Simulation summary

Q: What does B3LYP-D4/C-PCM give for TS3 (aqueous W–O cleavage by HF₂⁻, WO₂(OH)-OWO₂OH cluster model of WO₃) (1 further explicit water, etchant at 1 mol/L, a path on which the metal first binds the new group; at this point: W-O breaks)?
A: The tungsten–oxygen separation along the bond to the leaving group is 3.228 Å and the magnitude of the imaginary vibrational frequency is 39 cm-1.

Q: What does rev-vdW-DF2//r2SCAN+rVV10 give for HNMe2 adsorbed on GaAs(110), with one OH on each top Ga and one H on each top As (coverage 0.74 per nm², intact) (remark: not checked against measurements; the surface is metastable, as it has a lower form; at best metastable, as a reacted form is lower in r2SCAN+rVV10; a bond of the surface opens)?
A: The E_slab+ads − E_slab − E_ads,free is -0.96 eV.

Q: What does LAK ΔSCF on r2SCAN geometries give for a metal with a share of the trapped electrons at interstitial H (charge -1; with two electrons trapped on metals) in amorphous InGaZnO₄ with a low mass density of 5.24 g cm⁻³ (remark: not checked against measurements; a learned potential made the glass; some sites may ionize in a larger cell; most sites include a lasting rearrangement of the glass; most sites are probably less stable than at charge +1)?
A: The 1σ width of the Zn 2p core-level shift (CLS) distribution for the 5 sites where that species is Zn is 0.33 eV.

Q: What does ωB97M-V/C-PCM//B3LYP-D4 give for the aqueous cleavage of the Si-N bond of Si(NH2)2(OH)-NHSiH3 (a cluster model of silicon nitride) by F⁻ (6 further explicit waters, etchant at 1 mol/L, associative path) (remark: this method missed its lab check; the change with temperature is unreliable; ωB97M-V's Si-N barriers are far below those from measured etch rates)?
A: The common logarithm of the transition-state theory (TST) rate per bond per second in 1 molar etchant at 80 °C is 2.1.

Task: estimate the PBEsol at r2SCAN's lattice result for a defect pair of N at an interstitial site and substitutional P on the Si site (Nᵢ–P_Si) in 4H-SiC (4H, q = +1, C1 defect symmetry).
Answer: N–C bond length at the defect 1.361 Å and ⟨d(P–C)⟩ over 3 C neighbors of the defect P 1.775 Å

Task: estimate the PBE0-D3(BJ)/SMD//B3LYP-D4 result for the aqueous cleavage of the Si-Si bond of SiH(SiH3)2-SiH3 (a cluster model of silicon) by F⁻ (4 further explicit waters, etchant at 1 mol/L, associative path) (remark: this method missed its lab check; no saddle was found, so a constrained structure stands in for it).
Answer: Gibbs free energy of TS2 (Si–Si bond cleavage) relative to the separated reactants at 25 °C 115.7 kJ mol⁻¹ and ΔG(TS3, Si–O formation) vs. separated reactants at 25 °C 119.1 kJ mol⁻¹

Task: estimate the HISS result for a missing O atom near the SiO₂-on-4H-SiC interface on the polar faces (model 3) (2.3 Å into amorphous SiO₂ from interface 2 (C face, (0001̄), of 4H-SiC), site bonded to 2 Si) (remark: one site in one model; shallow levels aren't counted).
Answer: lowest-energy charge state throughout the 4H-SiC gap 0.00 e

Q: What does PBEsol ΔSCF on r2SCAN+rVV10 geometries give for an N atom (in NH4, which has no bond to the surface; bonded to 4 H; donating 5 H bonds to O) of reacted NH3 (turned into NH4 (with H from the slab, with no bond to the surface)) on hydroxylated (0001)-oriented α-Al₂O₃ slab with 5.1 singly coordinated and 5.1 bridging OH groups per nm² (surface coverage 0.73 nm⁻²) (remark: not checked against measurements; other products may be lower)?
A: The XPS chemical shift of N 1s vs. N bonded to 3 H in NH₃(g) is 1.25 eV.

Q: What does ωB97M-V/C-PCM//B3LYP-D4 give for the wet-etch step in which H₃PO₄ in water breaks the In-N bond of the InN cluster model In(OH)₂(H₂O)-NHIn(OH)₂(H₂O) (pathway other than the lowest located, new ligand first coordinates at the metal center, 3 additional waters treated explicitly, 1 molar etchant) (remark: this method missed its lab check; the metal has fewer neighbors than in many solids, so may react far more easily than its film; the metal may hold too few waters; ωB97M-V's barriers on metals are below measured ones; forms with a further bridge, which can be much lower, were left out)?
A: The activation free energy at 25 °C (largest rise from the reactants or any earlier minimum) is 78.1 kJ mol⁻¹.

Q: What does PBEsol on rescaled r2SCAN geometries give for Iᵢ migration in TiSi₂ (#63) (at the energy minimum I displaces one Si atom and sits on its lattice site) (remark: not checked against measurements; the lowest interstitial has a host atom off its site, which may take a high barrier to reach; the small cell strains the interstitial, raising its energy; the small cell strains the saddle, raising its energy; a lower path may have been missed; reaching this path from the most stable site may cost more)?
A: The classical energy barrier to three-dimensional migration (no ZPE) is 3.03 eV and the activation energy for three-dimensional migration including r2SCAN zero-point energy is 3.02 eV.

Task: estimate the r²SCAN result for arsenic-doped diamond (Fd-3m, 0.781% of C sites substituted, 1.4×10²¹ cm⁻³) (neutral dopants arranged periodically, fixed undoped r2SCAN cell, without spin-orbit interaction) (remark: the same calculation in HSE06 missed its lab check).
Answer: calculated doping-induced change in the separation of the host-like conduction and valence band edges -0.128 eV

Task: estimate the HISS result for a V_O defect in the vicinity of the interface between Al₂O₃ and the As-terminated (001) surface of In₀.₅Ga₀.₅As (5.2 Å into the amorphous Al2O3 from interface 1, the upper As-terminated (001) face of In0.5Ga0.5As against Al2O3, total charge 0, reaction: the O vacancy + H2 → 2 H on its cations) (remark: one path at one site in one model; not checked against measurements).
Answer: activation barrier in the forward direction 0.43 eV, reverse reaction barrier 2.06 eV and reaction energy, ΔE -1.63 eV

Q: What does r²SCAN give for a defect pair of substitutional Fe on the Ga site and substitutional As on the N site (FeGa–AsN) in GaN (minimum-energy configuration at every charge state) (remark: not checked against measurements)?
A: The relaxation volume of the defect with charge +1, electron chemical potential at the VBM is 15.7 Å3, the relaxation volume for q = +1, EF at the CBM is 21.4 Å3, the formation energy shift per percent of tensile biaxial (001) strain, q = +1, at EF = EV is -419 meV/% and the strain sensitivity of the charged-state formation energy at the VBM, q = +1, uniaxial tensile stress along [100], signed per unit tensile strain is -142 meV/%.

Q: What does r²SCAN give for an extra Ru atom in amorphous SrTiO3 (charge +3, Fermi level at mid-gap, mean over cells' lowest sites) (remark: not checked against measurements; a learned potential made the glass)?
A: The formation energy in the Ru-rich limit (bulk Ru reference) is 1.73 eV and the E_sol (ref. free Ru atom) is -4.54 eV.

Task: estimate the LC-ωPBE-D3(BJ)/SMD//B3LYP-D4 result for the reaction of SiH(CH₃)₂(OSiH₃) with HF in water to give SiHF(CH₃)₂ and SiH₃(OH) (non-ionized species at 1 mol·L⁻¹ in pure water, solvent not modeled explicitly) (remark: checked against only a few measurements; the continuum hydrates HF too weakly).
Answer: Gibbs free energy of reaction at 25 °C -30.5 kJ mol⁻¹

Q: What does PBEsol on HSE06 geometries give for Si on Al's site next to Ti on Al's site in wurtzite AlN (P63mc) (charge -1, spin 3/2, about C1 symmetry, nucleus: Al with 4 N at 1.89 to 1.96 Å, 2.87 Å from the atom with the most spin) (remark: the isotropic part lacks core polarization)?
A: The isotropic component of the aluminum-27 hyperfine interaction is 15.6 MHz and the ²⁷Al anisotropic hyperfine constant b (A∥ = a + 2b) is 3.48 MHz.

Q: What does LAK on r2SCAN geometries give for an O atom (bonded to 1 In and 2 Ga at 1.83 to 2.07 Å) in amorphous In-Ga-O with In:Ga = 1:1 (quenched, defect-free, sample ID 7) (remark: such values missed their lab check; a learned potential made the glass)?
A: The nuclear quadrupole coupling constant C_Q of ¹⁷O is 5.23 MHz.

Task: estimate the HSE06 result for a Cu-on-B substitution in c-boron nitride (charge +1, spin 3/2, about Td symmetry, nucleus: B with 4 N at 1.55 to 1.56 Å, 5.13 Å from the atom with the most spin, mean of 12 alike).
Answer: ¹¹B quadrupolar coupling constant CQ -0.08 MHz, net unpaired spin inside the atomic Voronoi polyhedron 0.003 electrons and p-projected spin magnetization within the atom's PAW sphere 0.002 electrons

Q: What does HISS + one-dimensional multiphonon theory with HSE06 coupling give for substitutional Co on the Ti site (CoTi) in antiferrodistortive SrTiO₃ (net magnetization 3 μB (q = 0), 4 μB (q = -1), metastable geometry for q = 0) (remark: depends on the cell's size; may include a distortion of the host itself; such values missed their lab check badly, and real capture can be far faster)?
A: The σn(T = 300 K) for direct multiphonon capture of an electron at a defect of charge 0 is 2.6e-23 cm².

Task: estimate the HISS result for B replacing Si near the interface of HfO₂ over SiO₂ on Si₀.₇₅Ge₀.₂₅(001) strained to the Si lattice (Si₀.₇₅Ge₀.₂₅ side, 0.0 Å from interface 1, i.e. the upper (001) face of Si₀.₇₅Ge₀.₂₅ meeting SiO₂) (remark: one site in one model; one charge is only metastable; includes a wider rearrangement of the stack; the same calculation in HSE06 missed its lab check).
Answer: +1/0 trap level above the Si₀.₇₅Ge₀.₂₅ valence band edge -1.00 eV

Task: estimate the harmonic transition-state theory on RPBE//rev-vdW-DF2 result for the surface reaction Mo(NH₃)I₃(ads) → MoI₃(ads) + NH₃(ads) on Mo/N-terminated β-Mo₂N(001) (remark: the program warned about an electronic state; no saddle, as the path falls straight to the products; further bonds break past the saddle).
Answer: 300 °C reverse rate constant per site at unit coverages, log10(k/s⁻¹) 9.2

Q: What does r²SCAN give for a Zn atom (bonded to 4 O; 3.48 Å from the defect) at an O vacancy holding two H (charge 0; as two H on metals; the missing O was bonded to 1 Ga and 3 Zn; nearest metals Ga at 1.6 Å, Zn at 2.1 Å, Zn at 2.2 Å, Zn at 3.0 Å and Zn at 3.5 Å) in amorphous Ga-Zn-O with Ga:Zn = 1:5 (remark: such values missed their lab check; a learned potential made the glass; includes a lasting rearrangement of the glass)?
A: The nuclear quadrupole coupling constant C_Q of ⁶⁷Zn is -14.7 MHz and the quadrupole asymmetry parameter η is 0.62.

Q: What does HSE06 ΔSCF on r2SCAN+rVV10 geometries give for a surface O atom (bonded to Si, and to Al of the adsorbate; accepting an H bond from N; 0.1 Å below the adsorbate-free surface's top heavy atom) beside intact adsorbed AlMe2Cl on (0001) face of beta-Si₃N₄ bearing 6.0 OH and 6.0 NH species per square nanometre (surface coverage 0.67 nm⁻²) (remark: its lab check passed, but had no case like this; the surface is metastable, as it has a lower form; a bond of the surface opens)?
A: The EB(O 1s) (adsorbate-free surface E_vac = 0, calibrated to one experimental line) is 536.25 eV.

Task: estimate the r²SCAN result for Ar bound to the Rh vacancy in RhAl (#221) (Ar coordinated by 8 Al and 6 Rh) (remark: not checked against measurements; the small cell strains the interstitial, raising its energy).
Answer: binding energy of interstitial argon to the vacancy excluding ZPE (positive for attraction) 6.19 eV and vacancy trapping energy of interstitial argon with zero-point correction (positive when trapping is favorable) 6.21 eV

Task: estimate the PBEsol result for the band of the Si-O stretch of O bonded to Hf and Si (mixed with the Hf-O stretch of O bonded to Hf and Si; one mode per cell) at the reacting site before the step O-HfCl3* + MeOH → O-HfCl2(OMe)* + HCl (earlier: HfCl4 binds at O-H and loses Cl as HCl) on α-cristobalite SiO2(101) with 4.9 single silanols per nm² (1.6 nm² cell) (remark: not checked against measurements; rough, from few k-points).
Answer: IR intensity per cell summed over both in-plane directions 240 km/mol

Task: estimate the r2SCAN-D4/SMD//B3LYP-D4 result for F⁻-induced Si–H bond scission in the SiGe model cluster SiH(GeH₃)(OH)–H in water (3 additional explicit H₂O, etchant at 1 mol L⁻¹, alternative pathway (associative) rather than the lowest found) (remark: this method missed its lab check; rough, as a constrained structure stands in for a saddle).
Answer: activation free energy at 25 °C (largest rise from the reactants or any earlier minimum) 66.7 kJ mol⁻¹

Task: estimate the G0W0@ωB97X-D3(BJ)//ωB97X-D3(BJ) result for gaseous Mo(NMe2)4 (name: tetrakis(dimethylamido)molybdenum) (remark: not checked against measurements).
Answer: IE of occupied level 1, numbered from the top with degenerate levels merged 5.4 eV, IE of occupied level 2, numbered from the top with degenerate levels merged 7.7 eV, IE of occupied level 3, numbered from the top with degenerate levels merged 8.0 eV, IE of occupied level 4, numbered from the top with degenerate levels merged 9.5 eV, IE of occupied level 5, numbered from the top with degenerate levels merged 11.1 eV and IE of occupied level 6, numbered from the top with degenerate levels merged 11.5 eV

Task: estimate the optB88-vdW//rev-vdW-DF2 result for the reaction SiH₂Cl₂* → SiHCl₂* + H* on Si-terminated PtSi(011) (axes b < a < c) precovered with 17.7 Pt per nm² (periodic surface cell of 1.58 square nanometres) (remark: the same calculation in rev-vdW-DF2 missed its lab check on clean surfaces' barriers; an adsorbed state may be short-lived; it may split as it lands).
Answer: Ea from the adsorbed reactant 0.06 eV

Task: estimate the HISS result for Bi on Hf's site in HfSiO4 (I41/amd) (net spin 1 μB at charge 0 and 0 μB at charge -1) (remark: this method missed its lab check).
Answer: (-1/0) level relative to the valence band maximum 2.55 eV and (-1/0) level's depth below the conduction band minimum 5.66 eV

Q: What does RPBE//r2SCAN+rVV10 give for the reaction Si3H8(g) → Si2H5* + SiH3* (dissociative adsorption; Si2H5 goes to the Ge atom and SiH3 to the Sn atom) at the two atoms of one dimer (bare Ge and bare Sn) on otherwise H-covered Ge(001)-2×1 (2.56 nm² cell) (remark: r2SCAN+rVV10 missed its lab check on barriers; one fragment hasn't reached its own site; other bonds change too)?
A: The activation energy of the reverse reaction is 0.11 eV.

Task: estimate the ωB97M-V//ωB97X-D3(BJ) result for the reactant-side complex (gas-phase protolysis, Ga(C₂H₅)(CH₃O)₂ + CH₃OH → Ga(CH₃O)₃ + C₂H₆) (S = 0) (remark: not checked against measurements).
Answer: H − H(separated reactants) at 298 K -68.8 kJ mol⁻¹

Q: What does r²SCAN give for a Ga atom (bonded to 4 O; 3.61 Å from the defect) at an O vacancy (charge +2; the missing O was bonded to 1 In, 1 Ga and 1 Zn; nearest metals Zn at 2.4 Å, Ga at 2.8 Å, In at 2.9 Å, Ga at 3.1 Å and Ga at 3.2 Å) in amorphous In-Ga-Zn-O (In:Ga:Zn = 1:2:1) (remark: such values missed their lab check; a learned potential made the glass)?
A: The ⁷¹Ga C_Q is 9.7 MHz and the quadrupole asymmetry parameter η is 0.73.